[PBEsol + a wind-force scattering model] Ag (Fm-3m, no. 225), Ru solute–vacancy exchange jump into a neighboring Ag site, 2.9 Å hop along (0, 0.5, 0.5) in fractional coordinates (remark: the same calculation in r2SCAN missed its lab check; the functionals differ widely; not relaxed in its magnetic state): electron-wind coefficient K = Z*_wind ρ for current along the jump (negative for a push along the electron flow) = -752 uOhm cm
[RPBE + a wind-force scattering model] Nb (Im-3m, no. 229), Cr solute–vacancy exchange jump into a neighboring Nb site, 2.86 Å hop along (0.5, 0.5, 0.5) in fractional coordinates (remark: the same calculation in r2SCAN missed its lab check; its sign is often wrong in transition metals): electron-wind coefficient K = Z*_wind ρ for current along the jump (negative for a push along the electron flow) = 63 uOhm cm
[LAK + a wind-force scattering model] Cu3Al (Pmmn, no. 59), hop of a host Al atom into an adjacent Al vacancy, initial and final sites 3.63 Å apart, fractional Δr = (-0.5, -0.5, -0.33), lattice parameter a smaller than b (remark: the same calculation in r2SCAN missed its lab check): electron-wind coefficient K = Z*_wind ρ for current along the jump (negative for a push along the electron flow) = -102 uOhm cm
[r2SCAN + a wind-force scattering model] WSi2 (I4/mmm, no. 139), hop of a host W atom into an adjacent W vacancy, 3.21 Å hop along (0, -1, 0) in fractional coordinates (remark: this method missed its lab check; the scattering model may not suit this case; its sign is often wrong in transition metals): electron-wind coefficient K = Z*_wind ρ for current along the jump (negative for a push along the electron flow) = -2790 uOhm cm
[r2SCAN + a wind-force scattering model] CuAl (C2/m), jump of one host Cu atom into a neighboring Cu vacancy, 2.62 Å jump with fractional vector 0.13, -0.5, -0.01, from the 4i Cu site whose nearest neighbor is Al at 2.38 Å to the 4i Cu site whose nearest neighbor is Al at 2.49 Å, cell with β = 125° (remark: this method missed its lab check): electron-wind coefficient K = Z*_wind ρ for current along the jump (negative for a push along the electron flow) = -84 uOhm cm
[LAK + a wind-force scattering model] Ru (P63/mmc, no. 194), Zn solute–vacancy exchange jump into a neighboring Ru site, 2.64 Å hop along (0.33, 0.67, 0.5) in fractional coordinates (remark: the same calculation in r2SCAN missed its lab check; its sign is often wrong in transition metals): electron-wind coefficient K = Z*_wind ρ for current along the jump (negative for a push along the electron flow) = 46 uOhm cm
[r2SCAN + a wind-force scattering model] TiSi2 (Cmcm, no. 63), hop of a host Ti atom into an adjacent Ti vacancy, 3.53 Å hop along (1, 0, 0) in fractional coordinates (remark: this method missed its lab check; its sign is often wrong in transition metals): electron-wind coefficient K = Z*_wind ρ for current along the jump (negative for a push along the electron flow) = -400 uOhm cm
[r2SCAN + a wind-force scattering model] Rh (Fm-3m, no. 225), Cr solute–vacancy exchange jump into a neighboring Rh site, 2.69 Å hop along (0, 0.5, 0.5) in fractional coordinates (remark: this method missed its lab check; the calculated sign isn't robust; its sign is often wrong in transition metals): electron-wind coefficient K = Z*_wind ρ for current along the jump (negative for a push along the electron flow) = 11 uOhm cm
[LAK + a wind-force scattering model] LuSi (Cmcm, no. 63), hop of a host Lu atom into an adjacent Lu vacancy, 3.43 Å hop along (0, -0.28, -0.5) in fractional coordinates (remark: the same calculation in r2SCAN missed its lab check; its sign is often wrong in transition metals): electron-wind coefficient K = Z*_wind ρ for current along the jump (negative for a push along the electron flow) = -112 uOhm cm
[r2SCAN + a wind-force scattering model] Mo (Im-3m), jump of one solute Si atom into a neighboring Mo vacancy, 2.73 Å jump with fractional vector 0.5, 0.5, 0.5 (remark: this method missed its lab check; its sign is often wrong in transition metals): electron-wind coefficient K = Z*_wind ρ for current along the jump (negative for a push along the electron flow) = 74 uOhm cm
[RPBE + a wind-force scattering model] Au (Fm-3m, no. 225), In solute–vacancy exchange jump into a neighboring Au site, 2.92 Å hop along (0, 0.5, 0.5) in fractional coordinates (remark: the same calculation in r2SCAN missed its lab check): electron-wind coefficient K = Z*_wind ρ for current along the jump (negative for a push along the electron flow) = -156 uOhm cm
[LAK + a wind-force scattering model] ZrAl (Cmcm, no. 63), hop of a host Zr atom into an adjacent Zr vacancy, 3.37 Å hop along (1, 0, 0) in fractional coordinates (remark: the same calculation in r2SCAN missed its lab check; the calculated sign isn't robust; its sign is often wrong in transition metals): electron-wind coefficient K = Z*_wind ρ for current along the jump (negative for a push along the electron flow) = -7 uOhm cm
[LAK + a wind-force scattering model] Cu (Fm-3m, no. 225), Zr solute–vacancy exchange jump into a neighboring Cu site, 2.53 Å hop along (0, 0.5, 0.5) in fractional coordinates (remark: the same calculation in r2SCAN missed its lab check; may depend on the cell's size): electron-wind coefficient K = Z*_wind ρ for current along the jump (negative for a push along the electron flow) = -243 uOhm cm
[RPBE + a wind-force scattering model] Mo5Si3 (I4/mcm, no. 140), hop of a host Mo atom into an adjacent Mo vacancy, 16k-to-4b jump of 3.02 Å on the Mo sublattice, fractional displacement (0.28, 0.08, 0.25) (remark: the same calculation in r2SCAN missed its lab check; the calculated sign isn't robust; its sign is often wrong in transition metals): electron-wind coefficient K = Z*_wind ρ for current along the jump (negative for a push along the electron flow) = 45 uOhm cm
[PBEsol + a wind-force scattering model] Al2Y (Fd-3m, no. 227), hop of a host Y atom into an adjacent Y vacancy, 3.4 Å hop along (-0.25, 0.25, 0.25) in fractional coordinates (remark: the same calculation in r2SCAN missed its lab check; its sign is often wrong in transition metals): electron-wind coefficient K = Z*_wind ρ for current along the jump (negative for a push along the electron flow) = -285 uOhm cm
[LAK + a wind-force scattering model] CuAl2 (I4/mcm, no. 140), hop of a host Cu atom into an adjacent Cu vacancy, 4.24 Å hop along (-0.5, -0.5, 0) in fractional coordinates (remark: the same calculation in r2SCAN missed its lab check; the jump passes through an intermediate minimum): electron-wind coefficient K = Z*_wind ρ for current along the jump (negative for a push along the electron flow) = -108 uOhm cm
[r2SCAN + a wind-force scattering model] Ni5Al3 (Cmmm), jump of one host Al atom into a neighboring Al vacancy, 3.31 Å jump with fractional vector 0.5, 0.06, 0, from the 4j Al site to an equivalent one, with the a axis shorter than b (remark: this method missed its lab check; its sign is often wrong in transition metals): electron-wind coefficient K = Z*_wind ρ for current along the jump (negative for a push along the electron flow) = 74 uOhm cm
[LAK + a wind-force scattering model] CaSi (Cmcm), jump of one host Ca atom into a neighboring Ca vacancy, 3.9 Å jump with fractional vector 0, 0, -1 (remark: the same calculation in r2SCAN missed its lab check; the calculated sign isn't robust): electron-wind coefficient K = Z*_wind ρ for current along the jump (negative for a push along the electron flow) = -10 uOhm cm
[LAK + a wind-force scattering model] Ir (Fm-3m), jump of one solute Pt atom into a neighboring Ir vacancy, 2.72 Å jump with fractional vector 0, 0.5, 0.5 (remark: the same calculation in r2SCAN missed its lab check; the calculated sign isn't robust; its sign is often wrong in transition metals): electron-wind coefficient K = Z*_wind ρ for current along the jump (negative for a push along the electron flow) = 0.000 uOhm cm
[RPBE + a wind-force scattering model] Ta2Si (I4/mcm, no. 140), hop of a host Ta atom into an adjacent Ta vacancy, 3.23 Å hop along (0, -0.33, 0.5) in fractional coordinates (remark: the same calculation in r2SCAN missed its lab check; its sign is often wrong in transition metals): electron-wind coefficient K = Z*_wind ρ for current along the jump (negative for a push along the electron flow) = -102 uOhm cm
[LAK + a wind-force scattering model] Ta (Im-3m, no. 229), Ga solute–vacancy exchange jump into a neighboring Ta site, 2.86 Å hop along (0.5, 0.5, 0.5) in fractional coordinates (remark: the same calculation in r2SCAN missed its lab check; its sign is often wrong in transition metals): electron-wind coefficient K = Z*_wind ρ for current along the jump (negative for a push along the electron flow) = 67 uOhm cm
[r2SCAN + a wind-force scattering model] YSi (Cmcm, no. 63), hop of a host Y atom into an adjacent Y vacancy, 3.69 Å hop along (-0.5, -0.22, -0.5) in fractional coordinates (remark: this method missed its lab check; its sign is often wrong in transition metals): electron-wind coefficient K = Z*_wind ρ for current along the jump (negative for a push along the electron flow) = -175 uOhm cm, electron-wind coefficient K = Z*_wind ρ for current along a (negative for a push along the electron flow) = -401 uOhm cm, K (= Z*w·ρ, I ∥ b, negative along the electron flow) = -101 uOhm cm, wind effective valence multiplied by resistivity, K, for current flow parallel to c (negative sign for a wind force along the electron flow) = -1 uOhm cm
[RPBE + a wind-force scattering model] Al3Y (P63/mmc, no. 194), hop of a host Y atom into an adjacent Y vacancy, 4.29 Å hop along (0.33, 0.67, 0.5) in fractional coordinates (remark: the same calculation in r2SCAN missed its lab check; may depend on the cell's size; its sign is often wrong in transition metals): electron-wind coefficient K = Z*_wind ρ for current along the jump (negative for a push along the electron flow) = -274 uOhm cm
[RPBE + a wind-force scattering model] Pd2Si (P-62m, no. 189), hop of a host Pd atom into an adjacent Pd vacancy, 2.85 Å hop from the 3f to the 3g Pd sublattice, along (0.26, 0.39, 0.5) in crystal coordinates (remark: the same calculation in r2SCAN missed its lab check; the crystal distorts easily, so it may depend on the cell; may depend on the cell's size; another atom leaves its site on the way; its sign is often wrong in transition metals): electron-wind coefficient K = Z*_wind ρ for current along the jump (negative for a push along the electron flow) = -70 uOhm cm